Simulation summary

compound & functional & remark & result \\
\hline
amorphous Sb40S36Te24 & r²SCAN+rVV10 & a learned potential made the glass & harmonic phonon specific heat at 100 K 0.197 J g⁻¹ K⁻¹; harmonic phonon specific heat at 150 K 0.230 J g⁻¹ K⁻¹; harmonic phonon specific heat at 200 K 0.247 J g⁻¹ K⁻¹; harmonic phonon specific heat at 250 K 0.256 J g⁻¹ K⁻¹; harmonic phonon specific heat at room temperature 0.261 J g⁻¹ K⁻¹; harmonic phonon specific heat at 400 K 0.267 J g⁻¹ K⁻¹ \\
amorphous 58HfO$_2$·42MgO & r²SCAN+rVV10 & a learned potential made the glass & harmonic phonon specific heat at 500 K 0.413 J g⁻¹ K⁻¹; harmonic phonon specific heat at 600 K 0.427 J g⁻¹ K⁻¹ \\
amorphous 50SnO$_2$·30GeO$_2$·20ZnO & r²SCAN+rVV10 & a learned potential made the glass & harmonic phonon specific heat at 500 K 0.502 J g⁻¹ K⁻¹; harmonic phonon specific heat at 600 K 0.520 J g⁻¹ K⁻¹ \\
a-Ge$_{25}$As$_{45}$Se$_{30}$ & r²SCAN+rVV10 & a learned potential made the glass & harmonic phonon specific heat at 100 K 0.220 J g⁻¹ K⁻¹; harmonic phonon specific heat at 150 K 0.268 J g⁻¹ K⁻¹; harmonic phonon specific heat at 200 K 0.292 J g⁻¹ K⁻¹; harmonic phonon specific heat at 250 K 0.305 J g⁻¹ K⁻¹; harmonic phonon specific heat at room temperature 0.312 J g⁻¹ K⁻¹; harmonic phonon specific heat at 400 K 0.320 J g⁻¹ K⁻¹ \\